First-principles data

Calculations on a C atom (in C2H5S; bonded to 2 H, C and S) of reacted EtSH (split into C2H5S (on Hf) and H (on O)) on bare amorphous HfO2 (coverage 0.84 per nm²) with r2SCAN ΔSCF on r2SCAN+rVV10 geometries (remark: its lab check passed, but had no case like this; one small patch, and a learned potential made the glass; other products may be lower) yield a C 1s core ionization energy (relative to the vacuum level of the surface with no adsorbate, calibrated using one experimental peak) of 289.84 eV.
With DFT-LDA, we obtain for a neutral 180° domain wall in SnS-type monolayer SnGeS2 with Ge and S on top and Sn and S at the bottom (started between two rows, two walls per 6 cells) (remark: not checked against measurements; the wall may be at a saddle, and functionals differ widely) a DW energy E_DW (negative if the striped state is preferred) of 40.19 meV/Å and a peak polar displacement between the walls normalised to that of the uniformly polarised layer of 0.97.